First-principles data

Task: estimate the MACE-MPA-0 (machine-learned potential) result for Sr₂HfH₈ (C2/m) (remark: without LO-TO splitting).
Answer: highest optical phonon frequency at Γ 1468 cm-1

Q: What does HLE17 give for Ba₂CN₂Cl₂ (C2/m)?
A: The electron effective mass m* is 2.04 m_e.

Task: estimate the GGA-PBEsol result for Mg₂NiGaO₆ (R3).
Answer: net magnetic moment μ 0.1 μ_B/atom

Q: What does DFT-LDA give for In₆NP₄As (P3m1) (remark: doubtful: it includes the strain energy of another functional's geometry)?
A: The heat of formation is -0.1 eV per atom.

Q: What does r²SCAN give for Cs₂H₂SSe (P-1) (at 1.5 GPa)?
A: The volume is 26 Å³ per atom.

Q: What does BLYP give for Rh₇Zn (Fm-3m)?
A: The heat of formation is -0.1 eV per atom.

Task: estimate the HSE result for Ba₂SrP₂O₈ (R-3m).
Answer: electron effective mass m* 0.88 m_e

Task: estimate the GGA-PBEsol result for PbTi₃O₇ (P2₁/m) (+1.5% uniaxial strain along [010]).
Answer: volume 12 Å³ per atom

Q: What does GGA-PBEsol give for Cd7Al3 (C2/m) (remark: doubtful: the k-mesh, or the interpolation on it, may be too coarse)?
A: The DOS within ~0.2 eV of EF is 0.337 states/eV per atom.

Q: What does r²SCAN give for Au₃BiTe₄ (I4/mmm)?
A: The heat of formation is 0.0 eV per atom.

Q: What does GAM give for PtB₂SiO₆ (R-3)?
A: The heat of formation is -1.5 eV per atom.

Task: estimate the r²SCAN result for La3HfN2 (I4/mmm).
Answer: volume 22 Å³ per atom